orthorhombic Al2GaAs3 (No. 44), uniaxial [100] strain of -3.6%, laterally clamped
functional: DFT-LDA
directionally averaged hole effective mass (harmonic mean): 0.198 mₑ
strain energy per atom: 13.48 meV/atom
uniaxial stress (tension positive): -5.495 GPa

monoclinic SnNa4O3 (No. 9)
functional: GLLB-SC
directionally averaged hole effective mass (harmonic mean): 2.183 mₑ